According to GGA-PBE, a (101)-oriented film of PtPd (about 14 Å thick ({111} on the underlying cubic axes)) has a work function Φ of 5.46 eV.
At the SevenNet-0+D3(BJ) (machine-learned potential) level, the I_Se defect in trigonal ordered W0.5Mo0.5S1.5Se0.5 (P3m1) (1 in 4) shows a substitution energy of 0.81 eV.
At the GGA-PBEsol level, monoclinic NbWGe2Si2(100) surface (C2/m) (16.3 Å film) shows a density of states within about 0.2 eV of the Fermi energy of 0.468 states/eV per atom.
According to optB88-vdW, orthorhombic ordered Zr0.5Ti0.5Si2(010) surface (Amm2) (3.6 Å film) has a density of states within about 0.2 eV of the Fermi energy of 1.016 states/eV per atom.
At the r²SCAN level, the N_C defect (site 1 of 3) in rhombohedral HfTa4C5 (R-3m) (5% N) shows a cell parameter a of 3.179 Å, a c lattice constant of 38.86 Å, a mean dopant-site bond length (CN = 6) of 2.303 Å and an atomic volume change ΔΩ/Ω0 of -0.138 %.
At the RPBE+D3 level, the neutral V_Se defect (site 3 of 3) in a sheet of ordered As2S1.5Se1.5 (30-atom cell) (remark: doubtful) shows an E_vac − E_VBM of 5.12 eV.
At the PBE+D3(BJ) level, the P_S defect in trigonal ordered InTe0.25Se0.5S0.25 (P3m1) (1 in 4) shows a cell parameter a of 4.083 Å, a c lattice constant of 16.35 Å, a mean dopant-site bond length (CN = 3) of 2.544 Å and an atomic volume change ΔΩ/Ω0 of -0.684 %.
According to r2SCAN+rVV10, monoclinic TiTa3Nb2N6 (Pm) has a density of states within about 0.4 eV of the Fermi energy of 0.275 states/eV per atom.
At the GGA-PBE level, zinc-blende CdS (F-43m) shows a computed widest gap in the density of states around EF of 1.114 eV and a computed energy gap between occupied and unoccupied states of 1.114 eV. When it is measured, the band gap is 2.42 eV (sphalerite, 298 K).
According to GGA-PBE, tetragonal NbW2(100) surface (I4/mmm) (4.8 Å film) has an E_surf of 3.60 J/m².
According to GGA-PBEsol, cubic ZrB12(001) surface (Fm-3m) (3.7 Å film) has a mean NN distance of 1.747 Å, a film thickness t from the outermost nuclear positions of 2.465 Å and a separation of the closest pair of atoms of 1.646 Å.
According to GGA-PBEsol, a 2D form of monoclinic ordered Hf0.5Zr0.5SeTe (Pm) (1 layer) (remark: doubtful: it includes the strain energy of another functional's geometry) has a formation enthalpy of -1.05 eV atom⁻¹.